Calculated properties

Q: What does r2SCAN+rVV10 give for the reaction Si-N + CH3OH → Si-OCH3 + H-N of one molecule with one Si-N bond in amorphous Si$_2$N$_2$O network (initial state with the molecule adjacent, representative 1.69 Å bond, attacked Si with 1 O + 3 N neighbours, leaving N with 3 Si neighbours at 90° and 156° to the bond) (remark: a learned potential made the glass; other bonds change too)?
A: The Si–N distance for the scissile bond (attacked to departing atom) is 1.71 Å, the interatomic distance from the attacked Si center to the O of the reacting molecule is 3.08 Å, the separation of the migrating hydrogen from the molecule-derived oxygen is 1.00 Å and the r(leaving N···transferred H) is 2.30 Å.